First-principles data

* monoclinic Cd2Mg2O5SZn2 (C2): GGA-PBEsol average electron effective mass 0.16 mₑ
* monoclinic Br4HgInSnTl (Cm): r²SCAN mean atomic volume 33 Å³/atom
* orthorhombic Ga2HfLa (Cmmm): BLYP DOS within ~0.4 eV of EF 0.831 states/eV per atom
* monoclinic MgSb2Zn2 (C2/m): SevenNet-0 (machine-learned potential) mean atomic volume 24 Å³/atom
* ScTiZr6Cu4 (I4mm), -2.4% biaxial strain in the (001) plane: SevenNet-l3i5 (machine-learned potential) mean atomic volume 19 Å³/atom
* FeB-type manganese monoboride (Pnma): SevenNet-0 (machine-learned potential) lowest q = 0 optical phonon frequency ν_opt (minus sign if imaginary) 161.1 1/cm
* β-cristobalite-type germanium(IV) oxide (I-42d), biaxially strained by +2% in the (001) plane: r²SCAN strain perpendicular to the (001) plane -1.830 %
* Ga5AlP5As (P3m1): r²SCAN (remark: without LO-TO splitting) highest phonon wavenumber at q = 0 (without LO–TO splitting) 450 1/cm
* monoclinic NbSe4W (Cm): rev-vdW-DF2 mean atomic volume 21 Å³/atom
* Pd2P4SO11 (P2): GGA-PBEsol ε∞ (isotropic average) 3.557, isotropically averaged refractive index n(λ → ∞) 1.886
* cubic Au4CaPd (F-43m): GGA-PBEsol ν_VRH 0.348, polycrystalline longitudinal elastic wave velocity vl 3.664 km/s, isotropic aggregate VS 1.770 km/s, Debye temperature from elastic constants 222.8 K
* tetragonal AuSbSn (P4/nmm): PET-OMAD-S (machine-learned potential) (remark: doubtful: it relaxed to a cell whose proportions differ from the given one's by over 8%) E_f 0.0 eV atom⁻¹
* tetragonal As4Ga5Sb (I-4m2): r2SCAN+D4+SOC hole effective mass mh* harmonically averaged over directions 0.087 mₑ
* tetragonal Cd3MgS4 (I-42m): r²SCAN mean atomic volume 25 Å³/atom
* tetragonal Ag2BaPb2 (I4/mmm): PET-OMAD-S (machine-learned potential) mean atomic volume 28 Å³/atom
* tetragonal RuO4 (ruthenium tetraoxide) (I-42m): r2SCAN+D3(BJ) mean atomic volume 15 Å³/atom
* triclinic BiBr3Cl3Li2Rb (P1): GGA-PBEsol total (electronic + ionic) dielectric constant 9
* monoclinic Al7Ti (P2/m): EAM (force field) incompressibility 64 GPa
* cubic AuGaZr (F-43m), -0.75% axial strain in the [001] direction: DD-PBE0 computed VBM–CBM gap 0.7 eV
* Ti2RhPt (P4/mmm): LDA DOS within ~0.4 eV of EF 1.104 states/eV per atom
* monoclinic LiNa2S3 (Cm): r2SCAN+D3(BJ)-ATM ε∞ (isotropic average) 3.792, isotropically averaged refractive index n(λ → ∞) 1.947
* trigonal HfN4NbTi2 (P3m1): revTPSS DOS within ~0.2 eV of EF 0.449 states/eV per atom
* fcc metallic silver, +3% (111) biaxial strain, out-of-plane dimension fixed: LAK resistivity–mean free path product in the basal plane 9.451 10⁻¹⁶ Ω m², c-axis resistivity–mean free path product 9.428 10⁻¹⁶ Ω m², strain energy per atom 15.72 meV per atom, avg. in-plane stress (+ = tension) 3.829 GPa
* rhombohedral Ge4Pb3 (R-3m), cell parameters taken from Sn3Ge4: HSE computed VBM–CBM gap 0.0 eV